Computed values

Task: estimate the RPBE result for the (11-20) surface of MgCd3SSe3 (space group R3m) (6.4 Å film) (remark: doubtful: it includes the strain energy of another functional's geometry).
Answer: surface energy 0.30 J/m2